At the PBEsol level, the polar Pca2₁ phase of ZrO2 with 6.25 cat.% Be and compensating vacancies on 3.12% of O sites (σ = 0, Zr30Be2O62 SQS (one configuration), homogeneous P reversal through Pbcm, O anions traversing the metal planes) (remark: not checked against measurements) shows a barrier height for polarization switching of 128.9 meV per formula unit, an energy of the switched state relative to the initial state, with the dopant sites unchanged of 13.8 meV per formula unit and a half the switched polarization along c of 68.1 μC/cm2. At the HSE06 on r²SCAN+rVV10 geometries level, Ca-Si co-doped wurtzite AlN with 25% Ca and 25% Si on the cation sites (fully relaxed, one Al24Ca12Si12N48 SQS, uniform switching through the layered hexagonal (P6_3/mmc) structure) (remark: not checked against measurements) shows a barrier height for polarization switching of 318.5 meV per formula unit. At the r2SCAN level, vacancy-compensated Y-doped Pca2₁ ZrO2 (Y on 12.5% of cation sites, vacancies on 3.12% of O sites) with the dopants filling adjacent cation planes normal to b in turn (σ = 0, Zr28Y4O62 cell, uniform +P → tetragonal → −P switching) (remark: not checked against measurements; the polar phase is strongly distorted; includes an atom's hop to another site) shows a barrier height for polarization switching of 12.6 meV per formula unit and an energy of the switched state relative to the initial state, with the dopant sites unchanged of 0.0 meV per formula unit. At the LDA level, Y-doped wurtzite Al0.75Sc0.25N with Y on 2.08% of cation sites (stress-free, single Al35Sc12YN48 special quasirandom structure, lowest-barrier path found without constraints for polarization reversal in 48 formula units) (remark: not checked against measurements) shows a barrier height for polarization switching of 68.9 meV per formula unit. According to r2SCAN, polar orthorhombic (Pca21) HfO2 with Ce on 6.25% of the cation sites ((111) film at +3% biaxial strain, one quasi-random Hf30Ce2O64 cell, lowest unconstrained path found for polarization reversal in 32 formula units) (remark: not checked against measurements) has a barrier height for polarization switching of 19.3 meV per formula unit. According to LDA, the polar Pca2₁ phase of ZrO2 with 6.25 cat.% Gd and compensating vacancies on 1.56% of O sites ((111) thin film, +2% epitaxial strain, one Zr30Gd2O63 SQS supercell, lowest unconstrained path found for ferroelectric switching of 32 f.u.) (remark: not checked against measurements) has a barrier height for polarization switching of 2.7 meV per formula unit. At the r2SCAN level, ZrO2:Ti (Pca2₁, Ti on 18.8% of cation sites) (σ = 0, Zr26Ti6O64 SQS (one configuration), homogeneous P reversal through Pbcm, O anions traversing the metal planes) (remark: not checked against measurements) shows a barrier height for polarization switching of 108.1 meV per formula unit, an energy of the switched state relative to the initial state, with the dopant sites unchanged of 0.4 meV per formula unit and a half the switched polarization along c of 78.5 μC/cm2. According to LDA, polar orthorhombic (Pca21) HfO2 with Yb on 6.25% of the cation sites and compensating vacancies on 1.56% of the O sites (stress-free, one quasi-random Hf30Yb2O63 cell, lowest unconstrained path found for polarization reversal in 32 formula units) (remark: not checked against measurements) has a barrier height for polarization switching of 51.2 meV per formula unit. According to r²SCAN+rVV10, the polar Pca2₁ phase of HfO2 with 3.12 cat.% Sr and compensating vacancies on 1.56% of O sites (+1% biaxially strained (001) film, disorder represented by a single Hf31SrO63 SQS, concerted polarization flip along the tetragonal pathway) (remark: not checked against measurements; the tetragonal structure is no minimum here, so the path may pass by others) has a barrier height for polarization switching of 77.2 meV per formula unit, an energy of the switched state relative to the initial state, with the dopant sites unchanged of 26.7 meV per formula unit and a half the switched polarization along c of 46.0 μC/cm2. According to PBEsol, the polar Pca2₁ phase of Hf0.5Zr0.5O2 with 6.25 cat.% Y and compensating vacancies on 1.56% of O sites ((001) thin film, +2% epitaxial strain, one Hf15Zr15Y2O63 SQS supercell, lowest unconstrained path found for ferroelectric switching of 32 f.u.) (remark: not checked against measurements; the path passes a structure below both polar states; may be too low; its saddle is one of uniform reversal) has a barrier height for polarization switching of 10.6 meV per formula unit. At the LDA level, Sr-Ti co-doped wurtzite GaN with 12.5% Sr and 12.5% Ti on the cation sites (stress-free, single Ga36Sr6Ti6N48 special quasirandom structure, lowest-barrier path found without constraints for polarization reversal in 48 formula units) (remark: not checked against measurements) shows a barrier height for polarization switching of 78.4 meV per formula unit. At the r2SCAN level, GaN (wurtzite), Sc content 33.3% of all cation sites, Sc in alternate (0001) layers only (Ga32Sc16N48 cell at zero stress, uniform ferroelectric switching through the h-BN-like structure) (remark: not checked against measurements) shows a barrier height for polarization switching of 228.0 meV per formula unit and an energy of the switched state relative to the initial state, with the dopant sites unchanged of 0.2 meV per formula unit. According to PBEsol, La–Si co-doped polar o-phase Hf0.5Zr0.5O2 (Pca2_1) with La on 6.25% and Si on 3.12% of cation sites, compensated by vacancies on 1.56% of O sites (at zero stress, one Zr15Hf14La2SiO63 SQS realization, spatially uniform switching, roles of polar and spacer layers exchanged) (remark: not checked against measurements; includes an atom's hop to another site) has a barrier height for polarization switching of 46.9 meV per formula unit, an energy of the switched state relative to the initial state, with the dopant sites unchanged of 2.8 meV per formula unit and a half the switched polarization along c of 48.8 μC/cm2. According to r2SCAN, In-doped wurtzite AlN with In on 16.7% of cation sites ((0001) thin film, +1% epitaxial strain, one Al40In8N48 SQS supercell, lowest unconstrained path found for ferroelectric switching of 48 f.u.) (remark: not checked against measurements) has a barrier height for polarization switching of 88.8 meV per formula unit. At the r²SCAN+rVV10 level, wurtzite GaN with Sc on 41.7% of the cation sites, with the dopants filling adjacent basal planes in turn (stress-free, Ga28Sc20N48 cell, uniform polarization reversal through the layered hexagonal structure) (remark: not checked against measurements) shows a barrier height for polarization switching of 151.2 meV per formula unit and an energy of the switched state relative to the initial state, with the dopant sites unchanged of -2.9 meV per formula unit. According to r2SCAN, wurtzite GaN with substitutional Zn on 6.25% of cations, charge-compensated by N vacancies on 2.08% of the N sublattice (fully relaxed, one Ga45Zn3N47 SQS, uniform switching through the layered hexagonal (P6_3/mmc) structure) (remark: not checked against measurements) has a barrier height for polarization switching of 448.4 meV per formula unit and an energy of the switched state relative to the initial state, with the dopant sites unchanged of 10.8 meV per formula unit. At the r²SCAN+rVV10 level, charge-compensated Nb-doped polar orthorhombic Hf0.5Zr0.5O2 (Pca2_1) with Nb on 12.5% and vacancies on 3.12% of the cation sites (at zero stress, one Zr14Hf13Nb4O64 SQS realization, spatially uniform switching, roles of polar and spacer layers exchanged) (remark: not checked against measurements; the band's highest image may be no saddle) shows a barrier height for polarization switching of 57.1 meV per formula unit. At the r2SCAN level, wurtzite GaN with substitutional Zn on 12.5% of cations, charge-compensated by N vacancies on 4.17% of the N sublattice (stress-free, single Ga42Zn6N46 special quasirandom structure, lowest-barrier path found without constraints for polarization reversal in 48 formula units) (remark: not checked against measurements) shows a barrier height for polarization switching of 98.7 meV per formula unit. At the HSE06 on r²SCAN+rVV10 geometries level, the polar Pca2₁ phase of HfO2 with 3.12 cat.% Mn and compensating vacancies on 1.56% of O sites (stress-free, single Hf31MnO63 special quasirandom structure, lowest-barrier path found without constraints for polarization reversal in 32 formula units) (remark: not checked against measurements) shows a barrier height for polarization switching of 64.5 meV per formula unit. At the r2SCAN level, polar orthorhombic (Pca21) HfO2 with Al on 6.25% of the cation sites, Ti on 3.12% of the cation sites and compensating vacancies on 1.56% of the O sites (stress-free, one quasi-random Hf29Al2TiO63 cell, lowest unconstrained path found for polarization reversal in 32 formula units) (remark: not checked against measurements; the saddle is unconfirmed) shows a barrier height for polarization switching of 30.4 meV per formula unit. According to PBEsol, Gd–Ga co-doped polar o-phase Hf0.5Zr0.5O2 (Pca2_1) with Gd on 3.12% and Ga on 3.12% of cation sites, compensated by vacancies on 1.56% of O sites (zero stress, single Hf15Zr15GdGaO63 SQS, homogeneous polarization switching via the tetragonal phase) (remark: not checked against measurements) has a barrier height for polarization switching of 41.8 meV per formula unit, an energy of the switched state relative to the initial state, with the dopant sites unchanged of 19.7 meV per formula unit and a half the switched polarization along c of 48.3 μC/cm2. According to HSE06 on r²SCAN+rVV10 geometries, the polar Pca2₁ phase of Hf0.5Zr0.5O2 with 18.8 cat.% Sb and compensating vacancies on 4.69% of O sites (stress-free, single Hf13Zr13Sb6O61 special quasirandom structure, lowest-barrier path found without constraints for polarization reversal in 32 formula units) (remark: not checked against measurements) has a barrier height for polarization switching of 87.7 meV per formula unit. According to HSE06 on r²SCAN+rVV10 geometries, the polar Pca2₁ phase of ZrO2 with 3.12 cat.% Ca and compensating vacancies on 1.56% of O sites ((001) thin film, -3% epitaxial strain, one Zr31CaO63 SQS supercell, lowest unconstrained path found for ferroelectric switching of 32 f.u.) (remark: not checked against measurements; the path passes a structure below both polar states) has a barrier height for polarization switching of 23.6 meV per formula unit. According to r²SCAN+rVV10, the polar Pca2₁ phase of Hf0.5Zr0.5O2 with 6.25 cat.% Ga and compensating vacancies on 1.56% of O sites ((111) thin film, 0% epitaxial strain, one Hf15Zr15Ga2O63 SQS supercell, lowest unconstrained path found for ferroelectric switching of 32 f.u.) (remark: not checked against measurements) has a barrier height for polarization switching of 29.7 meV per formula unit.